Calculated properties

crystal	case	method	remark	result
alpha-cristobalite SiO$_2$ (101) surface carrying 4.9 × 10¹⁴ single silanols/cm²	band of the Si-O stretch of OH bonded to Si (one mode per cell) at the reacting site after the step O-H* + Ru(EtCp)(dmpd) → O-Ru(EtCp)* + Hdmpd (dmpd = 2,4-dimethylpentadienyl), cell area 1.6 nm²	r2SCAN+rVV10	the product may have lower forms	mean length of the bonds involved in the stretch 1.627 Å; Cartesian IFC between the bonded atoms in the bond direction 26.3 eV/Å²
(NH$_2$ + H)/Si(100)-(2×1) with one pair on every dimer and all pairs oriented alike along the row	band of the C-C stretch of CH3 bonded to C (mixed with the N-C stretch of CH2 bonded to C and N; the lower in wavenumber of 2 such; 2 modes per cell) at the reacting site after the step N-H* + Hf(NEtMe)4 → N-Hf(NEtMe)3* + HNEtMe, cell area 1.2 nm²	r2SCAN+rVV10	the product may have lower forms	mean length of the bonds involved in the stretch 1.529 Å; Cartesian IFC between the bonded atoms in the bond direction 16.9 eV/Å²; participation of the named motion in the band 29 %
β-Si3N4(0001) with 6.0 NH2 and 6.0 NH per nm²	band of the antisymmetric C-H stretch of CH3 bonded to N (the lower in wavenumber of 2 such; 2 modes per cell) at the reacting site after the step N-Hf(NH2)(NMe2)2* + NH3 → N-Hf(NH2)2(NMe2)* + HNMe2 (earlier: Hf(NMe2)4 binds at N-H and loses NMe2 as HNMe2, then NH3 replaces the grafted group's NMe2 with NH2, releasing HNMe2), 1.5 nm² cell	rev-vdW-DF2	the product may have lower forms	mean length of the bonds involved in the stretch 1.113 Å
pristine Ir(111)	band of the symmetric C-H stretch of CH3 bonded to Si (3 modes per cell) at the reacting site after the step SiHMe3 → SiMe3* + H*, cell area 1.0 nm²	rev-vdW-DF2	the product may have lower forms	mean length of the bonds involved in the stretch 1.105 Å
Si$_{0.5}$Ge$_{0.5}$(100) with OH at each dimer's Si site and H at its Ge site, arranged on alternate sides of the dimer row	band of the Si-O stretch of OH bonded to Si (mixed with the bend of OH bonded to Si; motion of the slab's own bonds; the lower in wavenumber of 2 such; 3 modes per cell) at the reacting site before the step O-H* + HfCl4 → O-HfCl3* + HCl, cell area 1.2 nm²	rev-vdW-DF2	one random arrangement of the alloy	mean length of the bonds involved in the stretch 1.677 Å
pristine Ru(0001)	band of the C-C stretch of CH bonded to two C and two Ru (mixed with the Ru-C stretch of C bonded to two C and four Ru; bend of CH bonded to two C and two Ru; the lower in wavenumber of 2 such; one mode per cell) at the reacting site after the step RuCp2 → C10H9Ru* + H* (RuCp2 dissociates at a C-H bond of a ring), cell area 1.0 nm²	r2SCAN+rVV10	the product may have lower forms	mean length of the bonds involved in the stretch 1.499 Å; Cartesian IFC between the bonded atoms in the bond direction 15.5 eV/Å²; participation of the named motion in the band 34 %
hydroxylated α-Al$_2$O$_3$(0001) surface with 15.3 bridging OH groups per nm²	band of the Al-O stretch of OH bonded to two Al and Mo (mixed with the bend of OH bonded to two Al and Mo; antisymmetric Mo-O stretch of O bonded to two Al and Mo; one mode per cell) at the reacting site before the step O-H* + (O)2MoF4* → (O)3MoF3* + HF (earlier: MoF6 binds at O-H and loses F as HF, then the grafted group loses F as HF to another O-H), cell area 1.4 nm²	PBEsol	-	mean length of the bonds involved in the stretch 1.844 Å
pristine Mo(110)	band of the symmetric C-H stretch of CH2 bonded to C and three Mo (one mode per cell) at the reacting site after the step ZnEt2 → ZnEt* + Et*, cell area 1.1 nm²	rev-vdW-DF2	the product may have lower forms	mean length of the bonds involved in the stretch 1.137 Å
a-InGaZnO$_4$ (6.9 OH/nm²)	band of the O-H stretch of OH bonded to Hf and In (one mode per cell) at the reacting site after the step O-HfCl3* + H2O → O-HfCl2(OH)* + HCl (earlier: HfCl4 binds at O-H and loses Cl as HCl), cell area 1.2 nm²	PBEsol	one small patch, and a learned potential made the glass; other bonds also changed, which the equation doesn't show; the product may have lower forms	mean length of the bonds involved in the stretch 0.977 Å
adsorbate-free InP(110)	band of the Mo-Cl stretch of Cl bonded to Mo (one mode per cell) at the reacting site after the step MoO2Cl2 → MoO2Cl* + Cl*, cell area 1.5 nm²	rev-vdW-DF2	the product may have lower forms	mean length of the bonds involved in the stretch 2.246 Å
hydroxylated MgO(111), with 13.1 bridging OH per nm²	band of the O-H stretch of OH bonded to three Mg (9 modes per cell) at the reacting site before the step O-H* + Hf(NMe2)4 → O-Hf(NMe2)3* + HNMe2, 0.9 nm² cell	rev-vdW-DF2	-	mean length of the bonds involved in the stretch 0.964 Å
hydroxylated m-HfO$_2$($\bar{1}$11) (2.3 terminal OH and 2.3 μ-OH per nm²)	band of the Hf-N stretch of NH bonded to C and Hf (mixed with the skeletal bend at CH bonded to two C; bend of NH bonded to C and Hf; the higher in wavenumber of 2 such; one mode per cell) at the reacting site after the step OH* + aniline → NHPh* + H2O, cell area 1.3 nm²	rev-vdW-DF2	the product may have lower forms	mean length of the bonds involved in the stretch 2.143 Å
Ge(100)-(2×1), with one SH and one H on each dimer, and every SH on the same side of the row	band of the Ge-S stretch of SH bonded to Ge (2 modes per cell) at the reacting site before the step S-H* + HfCl4 → S-HfCl3* + HCl, 1.3 nm² cell	PBEsol	-	mean length of the bonds involved in the stretch 2.255 Å
GaN(10-10), with one NH2 on each top Ga and one H on each top N	band of the antisymmetric C-H stretch of CH3 bonded to Si (6 modes per cell) at the reacting site after the step N-H* + SiMe3(NMe2) → N-SiMe3* + HNMe2, 1.0 nm² cell	rev-vdW-DF2	the product may have lower forms	mean length of the bonds involved in the stretch 1.103 Å
hydroxylated h-La$_2$O$_3$(0001) (10.0 OH nm⁻²)	band of the antisymmetric La-O stretch of O bonded to three La and Si (mixed with the skeletal bend at Si bonded to three C and O; skeletal bend at La bonded to six O; one mode per cell) at the reacting site after the step O-H* + SiMe3(NMe2) → O-SiMe3* + HNMe2, cell area 1.2 nm²	r2SCAN+rVV10	one of several forms of this termination; the product may have lower forms	mean length of the bonds involved in the stretch 2.853 Å; Cartesian IFC between the bonded atoms in the bond direction 0.2 eV/Å²